| Compound | Space group | Method | Mean interatomic distance between thallium and its 4 nearest neighbouring atoms [Å] |
|---|---|---|---|
| Tl3In2P3S3 | Pmm2, orthorhombic | DFT (r2SCAN) | 2.589 |